{"compound": "VCa5P4", "space_group": "Cm", "method": "r2SCAN", "formation energy [eV per atom]": -1.20}
{"compound": "BaCoRuO5", "space_group": "P42/mmc", "method": "r2SCAN", "computed least direct gap [eV]": 0.67}
{"compound": "Nb2Ti3Sb", "space_group": "P-3c1", "method": "PET-OMat, harmonic, on a structure that the potential relaxed and DFT didn't", "lowest optical phonon at Γ (negative if imaginary) by a learned potential [cm⁻¹]": 81, "highest phonon at Γ without the LO shift by a learned potential [cm⁻¹]": 286, "lowest phonon among the waves that double the cell (negative if imaginary) by a learned potential [cm⁻¹]": 48, "most imaginary phonon (negative, or 0 if there is none) by a learned potential [cm⁻¹]": 0, "top of the phonon spectrum by a learned potential [cm⁻¹]": 286, "mean phonon frequency by a learned potential [cm⁻¹]": 157}
{"compound": "Ga6CrTi11", "space_group": "P-62m", "method": "r2SCAN", "bulk modulus [GPa]": 114}
{"compound": "rhodium orthovanadate", "space_group": "Pnc2", "method": "HSE06", "computed band gap [eV]": 1.30}
{"compound": "InMo3F12", "space_group": "P21/c", "method": "r2SCAN", "largest atomic moment [μB]": 1.69, "magnetisation [T]": 0.00, "lead of parallel spins over the best other order [meV per magnetic atom]": -37}
{"compound": "Li2CoO3", "space_group": "Fddd", "method": "r²SCAN+U", "formation energy [eV per atom]": -1.68}
{"compound": "BaSO4", "space_group": "F-43m", "method": "r2SCAN", "density [g/cm³]": 4.00, "energy above competing phases [meV/atom]": 150, "cohesive energy [eV/atom]": 5.00, "experiment": "BaSO4 (Pnma): cohesive energy 2929 kJ/mol (298 K, standard enthalpy of atomisation); BaSO4 (barite, Pnma): density 4.473 g/cm³ (single crystal, 298 K)"}